Calculated properties

Compound; Case; Theory; Remark; Energy of molecular adsorption, with negative values meaning bound [eV]
amorphous SiO2 surface with an OH density of 4.1 nm⁻²; (cyclopentadienyl)indium adsorbed, 1.45 nm² cell; ωB97M-V//r2SCAN+rVV10; "not checked against measurements; one patch of a glass that a learned potential made; the reference surface relaxed to a lower form; the slab has a lower form"; -0.89